{"compound": "Ca3P3N7", "space_group": "P2/c", "method": "DFT (r2SCAN)", "average net Bader charge per Ca atom [e]": 1.56, "average net Bader charge per P atom [e]": 3.59, "average net Bader charge per N atom [e]": -2.21}
{"compound": "Ti-Pd-Sn compound Ti3Pd4Sn2", "space_group": "P-3m1, #164", "method": "DFT (r2SCAN)", "saturation magnetization [T]": 0.18, "spin polarization at E_F [%]": 29}